First-principles data

compound & space group & system & theory & enthalpy of formation [eV/atom] \\
\hline
Zn$_4$MgSSe$_4$ & I$\bar{4}$m2 & - & DFT-r2SCAN & -0.98 \\
GaAgSO & Pc & P1 order with 50% unlike pairs & DFT-r2SCAN & -0.96 \\